Formula & Case & Functional & Intrinsic atomic orbital partial charge on hafnium [e] & IAO charge on the ethanoate ligand [e] & Mean IAO fragment charge per hydroxido ligand [e] & Mean IAO partial charge on the H₂O ligands [e] & Most positive H atomic charge (IAO) [e] \\
\hline
aqueous [Hf(C$_2$H$_3$O$_2$)(OH)$_2$(H$_2$O)$_4$]⁺ ion & distorted dodecahedral, singlet, ligand bound by 2 carboxyl O; ligand, in any protonation state: acetate & ωB97M-V/SMD//B3LYP-D4 with no outer waters & 1.73 & -0.55 & -0.48 & 0.19 & 0.440 \\